Computed values

scheelite-type CaMoO4
functional: r²SCAN
average Bader volume per Ca atom: 11.6 Å3
average Bader volume per Mo atom: 9.7 Å3
average Bader volume per O atom: 14.1 Å3